compound; space group; system; method; remark; result
cubic aluminum; Fm-3m, No. 225; interstitial boron (B(i)) diffusion, exposed to B2H6 and H2 at 1 bar each, extrapolated from infinite dilution, ignoring compound formation; r²SCAN + harmonic transition-state theory; this method missed its lab check on diffusivities; "log10 of the permeability in atoms/(m s) (100 °C) -5.5; log10 of the permeability in atoms/(m s) (400 °C) 9.6"
cubic tungsten; Im-3m, No. 229; interstitial iodine (I(i)) diffusion, at 1 bar I2, assuming a dilute solution and no compound formation; RPBE + harmonic transition-state theory on rescaled r²SCAN geometries and vibrations; "not checked against measurements; the small cell strains the interstitial, raising its energy; the small cell strains the saddle, raising its energy"; "log10 of the permeability in atoms/(m s) (100 °C) -179.6; log10 of the permeability in atoms/(m s) (400 °C) -92.0; log10 of the permeability in atoms/(m s) (800 °C) -51.3"
cubic scandium trialuminide; Pm-3m, No. 221; interstitial nitrogen (N(i)) diffusion, exposed to NH3 and H2 at 1 bar each, extrapolated from infinite dilution, ignoring compound formation; RPBE + harmonic transition-state theory on rescaled r²SCAN geometries and vibrations; not checked against measurements; log10 of the permeability in atoms/(m s) (100 °C) 5.9
cubic rhodium aluminide; Pm-3m, No. 221; interstitial oxygen (O(i)) diffusion, at 1 bar O2, assuming a dilute solution and no compound formation; r²SCAN + harmonic transition-state theory; not checked against measurements; "log10 of the permeability in atoms/(m s) (100 °C) 8.7; log10 of the permeability in atoms/(m s) (400 °C) 12.9; log10 of the permeability in atoms/(m s) (800 °C) 14.9"
cubic vanadium monocarbide; Fm-3m, No. 225; interstitial hydrogen (H(i)) diffusion, H2 pressure of 1 bar, dilute-solution approximation, neglecting tunneling and compound formation; PBEsol + harmonic transition-state theory on rescaled r²SCAN geometries and vibrations; "not checked against measurements; run without spin, though r2SCAN would give the crystal moments"; "log10 of the permeability in atoms/(m s) (100 °C) -5.4; log10 of the permeability in atoms/(m s) (400 °C) 5.7; log10 of the permeability in atoms/(m s) (800 °C) 10.8"
cubic palladium; Fm-3m, No. 225; interstitial chlorine (Cl(i)) diffusion, at 1 bar Cl2, assuming a dilute solution and no compound formation; PBEsol + harmonic transition-state theory on rescaled r²SCAN geometries and vibrations; "not checked against measurements; run without spin, though r2SCAN would give the crystal moments"; "log10 of the permeability in atoms/(m s) (100 °C) -35.2; log10 of the permeability in atoms/(m s) (400 °C) -11.6; log10 of the permeability in atoms/(m s) (800 °C) -0.6"
Ta; Im-3m; O migration by the interstitial mechanism, under 1 bar of O2, as if the solution stayed dilute and no compound formed; r²SCAN + harmonic transition-state theory; "this method missed its lab check on diffusivities; beyond the dilute limit, so only a formal value"; "log10 of the permeability in atoms/(m s) (100 °C) 59.6; log10 of the permeability in atoms/(m s) (400 °C) 41.0; log10 of the permeability in atoms/(m s) (800 °C) 32.4"
TiAl; P4/mmm; S migration by the interstitial mechanism, in the fastest direction, along [001], under 1 bar of S2, as if the solution stayed dilute and no compound formed; PBEsol + harmonic transition-state theory on rescaled r²SCAN geometries and vibrations; "not checked against measurements; run without spin, though r2SCAN would give the crystal moments"; log10 of the permeability in atoms/(m s) (800 °C) 11.9